Simulation summary

compound & symmetry & case & method & atomic volume [Å³ per atom] \\
\hline
tetragonal Ca$_{2}$Au$_{5}$Al$_{2}$ & P4/mmm & under biaxial strain of -0.5% in the (100) plane & r²SCAN & 20 \\
rhombohedral ordered Mg$_{0.6}$Hg$_{0.4}$S$_{0.2}$Te$_{0.8}$ & R3m & uniaxially strained by +2% along [1$\bar{1}$00] & r²SCAN & 32 \\
Ba2YZrO6 & C2/m & - & MACE-MPA-0 (machine-learned potential) & 16 \\
orthorhombic barium metasilicate & - & under biaxial strain of +2.4% in the (001) plane & rigid-ion Morse (force field) & 17 \\